First-principles data

## ZnSnO2F2 (Pmmm)
HSE06 results
theoretical E_g: 3.09 eV